{"formula": "TiRuNiAl", "sg": "P4mm, #99", "case": "(110)-oriented surface, 6.4 Å slab", "xc": "DFT-PBEsol", "density of states within about 0.2 eV of the Fermi level [states/eV per atom]": 0.479}